DFT results

## α-cristobalite SiO2(101) with 4.9 Q3 silanols (single Si-OH) per nm², reaction O-Si(nPr)Cl2* + H2O → O-Si(nPr)Cl(OH)* + HCl (co-reactant's ligand exchange; following O-H* + Si(nPr)Cl3 → O-Si(nPr)Cl2* + HCl; the grafted Si is bonded to one O of the surface), surface cell area 1.63 nm²
transition-state theory on RPBE//r2SCAN+rVV10 results
remark: r2SCAN+rVV10 missed its lab check on barriers
log₁₀ of the rate of crossing the barrier from the gas, per free site, in s⁻¹, at p = 1 Torr and T = 100 °C: -6.5
log₁₀ of the rate of crossing the barrier from the gas, per free site, in s⁻¹, at p = 1 Torr and T = 200 °C: -4.8
log₁₀ of the rate of crossing the barrier from the gas, per free site, in s⁻¹, at p = 1 Torr and T = 300 °C: -3.7
log₁₀ of the rate of crossing the barrier from the gas, per free site, in s⁻¹, at p = 1 Torr and T = 400 °C: -2.9

## Si(100)-(2×1), with one H on each dimer atom, reaction Si-H* + InMe3 → Si-InMe2* + CH4 (ligand exchange on a hydrogen-ended surface), 1.18 nm² cell
transition-state theory on HSE06-D3(BJ)//r2SCAN+rVV10 results
remark: not checked against measurements
log₁₀ of the rate of crossing the barrier from the gas, per free site, in s⁻¹, at p = 1 Torr and T = 100 °C: -7.0
log₁₀ of the rate of crossing the barrier from the gas, per free site, in s⁻¹, at p = 1 Torr and T = 200 °C: -5.5
log₁₀ of the rate of crossing the barrier from the gas, per free site, in s⁻¹, at p = 1 Torr and T = 300 °C: -4.5
log₁₀ of the rate of crossing the barrier from the gas, per free site, in s⁻¹, at p = 1 Torr and T = 400 °C: -3.8
log10 k_ads→TS (k in s⁻¹) at 100 °C: -1.9
log10 k_ads→TS (k in s⁻¹) at 200 °C: 1.1